{"formula": "hydroxylated In₂O₃ (bixbyite) (111), 3.4 bridging OH/nm^2", "case": "reaction O-H* + Sn(OMe)4 → O-Sn(OMe)3* + MeOH (first ligand exchange), surface cell area 1.78 nm²", "xc": "r²SCAN+rVV10", "remark": "the saddle may be that of another motion", "transition-state interatomic distance of the H–O bond made in the reaction [Å]": 0.97, "transition-state interatomic distance of the Sn–O bond made in the reaction [Å]": 2.00, "transition-state interatomic distance of the O–H bond broken in the reaction [Å]": 2.09, "transition-state interatomic distance of the Sn–O bond broken in the reaction [Å]": 2.31, "lower limit of the transition-state imaginary frequency [cm-1]": 36}